First-principles data

| formula | symmetry | system | experiment | theory | remark | result |
|---|---|---|---|---|---|---|
| NbNiPt | C2/c | +4.5% biaxial strain in the (001) plane | - | DFT (PBEsol) | - | volume per atom 15 Å³ per atom |
| trigonal AuAg | P-3m1, no. 164 | - | Ag0.5Au0.5 (alloy, Fm-3m): formation enthalpy -0.95 kcal/mol (solid solution) | HSE06 hybrid DFT | doubtful: it includes the strain energy of another functional's geometry | formation energy from the elements 0.0 eV per atom |
| chalcopyrite copper gallium telluride | I-42d, no. 122 | - | density 5.95 g/cm³ (chalcopyrite, 298 K), a = 6 Å (chalcopyrite, 300 K) | r2SCAN meta-GGA | - | crystallographic density Dx 5.900 g/cm³; average nearest-neighbour interatomic distance 2.590 Å; lattice parameter along the a axis 6.032 Å; c 12.02 Å; mean nearest-neighbour (NN) distance of tellurium for a coordination number of 4 2.609 Å |
| BaMgNa2V2O8 | P-3 | - | - | r2SCAN meta-GGA | doubtful | average electron effective mass 4.73 m_0 |
| BaPbCl4 | P4/mmm | - | - | SevenNet-0 (machine-learned potential) | - | elastic tensor component C44 5.37 GPa; Poisson's ratio (Hill) 0.370; vL (polycrystal) 3.165 km/s; transverse sound velocity vt of the polycrystalline aggregate 1.440 km/s; Debye temperature from elastic wave velocities 152.4 K |
| Nb2Al | I4/mmm | - | - | MACE-MPA-0 (machine-learned potential) | - | lowest Γ-point phonon frequency excluding acoustic modes (imaginary reported as negative) 154.1 cm-1 |
| VMo5Al2 | P-4m2 | - | - | SevenNet-0 (machine-learned potential) | - | formation energy from the elements -0.2 eV per atom |
| tetragonal Co2RuSi2 | I4/mmm, no. 139 | +2% biaxial strain parallel to (001) | - | DFT-LDA | - | electronic density of states near the Fermi level (within about 0.2 eV) 1.299 states/eV per atom; spin polarization P close to the Fermi level -10.77 %; largest atomic spin magnetic moment 0.208 Bohr magnetons |